Calculated properties

| Formula | Space group | System | Method | Remark | Result | measured |
|---|---|---|---|---|---|---|
| CrNbF6 | R-3 | - | r²SCAN+rVV10 | - | heat of formation -3.07 eV/atom | - |
| NaCoMoO4(OH) | #9 | - | a study of an altermagnet's splitting in HSE06 (with r²SCAN+U's k-mesh correction) | - | mean AM spin splitting at the HSE06 level 0.028 eV | - |
| ScNbO4 | C2/m | - | r²SCAN | - | rigidity modulus 54 GPa; elastic modulus 147 GPa | - |
| ZrNbI5 | P-1 | element: Nb | r²SCAN+U+V (U and V by linear response) | - | largest magnetic moment on any atom calculated with r2SCAN+U+V 0.00 μB | - |
| Ca2PaSi6 | #164 | - | r²SCAN | - | net magnetization 0.00 μB per atom | - |
| Mn6FeCo3 | #129 | - | r²SCAN | - | net magnetization 0.00 μB per atom | - |
| LiLuO2 | #141 | compare: structure | GGA-PBEsol | - | GGA-PBEsol atomic volume 11.70 A^3/atom; energy of formation ΔE_f (GGA-PBEsol) -2.987 eV/atom | - |
| RbPrTe2 | #166 | - | GGA-PBE | 4f moments left out | net magnetization 0.00 μB per atom | - |
| Zr2TiAg2 | #139 | - | r²SCAN | - | heat of formation -0.04 eV/atom | - |
| Cr2VO6 | P42/mnm | - | r²SCAN | - | ρ 4.84 g/cm³; energy of cohesion 5.55 eV/atom; DOS(E_F) 0.156 per eV per atom | - |
| KPt2S3 | #166 | - | HSE | - | calculated bandgap energy 2.21 eV | - |
| AgOsF6 | #148 | - | r²SCAN | - | site magnetic moment (max.) 1.40 μB; J_s 0.00 T; ferromagnetic stabilization energy relative to the lowest competing magnetic order -2 meV per magnetic atom | - |
| ilmenite-type LiNbO3 | R-3 | - | r²SCAN | - | rigidity modulus 40.7 GPa; elastic modulus 106 GPa | LiNbO3 (R3c): shear modulus = 68 GPa, Young's modulus = 170 GPa |
| UO3 | #63 | - | r²SCAN+rVV10 | - | heat of formation -3.14 eV/atom | UO3 (γ): formation enthalpy = -1223.8 kJ/mol (298.15 K) |
| Rb3GdCl6 | #167 | - | r²SCAN+rVV10 | - | volume per atom 33.9 A^3/atom | - |
| Ba3PtI4 | #164 | - | rev-vdW-DF2 | - | net magnetization 0.00 μB per atom | - |